First-principles data

| compound | system | method | remark | result |
|---|---|---|---|---|
| clean C54-TiSi2(001) | surface Ti atom (bonded to 8 Si, and to N of the adsorbate; 0.1 Å above the adsorbate-free surface's top heavy atom; one of 2 alike) beside intact adsorbed Hf(NMe2)4, adsorbate coverage of 0.64 per nm² | r2SCAN ΔSCF on r2SCAN+rVV10 geometries | its lab check passed, but had no case like this; the thin slab distorts; the surface is metastable, as it has a lower form | Ti 2p3/2 BE shift from the substrate signal 0.85 eV; Ti 2p3/2 core-level shift excluding final-state screening, relative to the same line of the substrate 1.15 eV; final-state (screening) contribution to the Ti 2p3/2 binding energy shift from the substrate line -0.30 eV |
| TiN(100) (clean surface) | surface Ti atom (bonded to 5 N, and to C of the adsorbate; level with the adsorbate-free surface's top heavy atom) beside the adsorbed product of the step Ru(dmbd)(CO)3 → Ru(dmbd)(CO)2* + CO* (dmbd = 2,3-dimethylbutadiene), adsorbate coverage of 0.86 per nm² | PBEsol ΔSCF on r2SCAN+rVV10 geometries | its lab check passed, but had no case like this; the product may have lower forms | Ti 2p3/2 BE shift from the substrate signal -0.03 eV |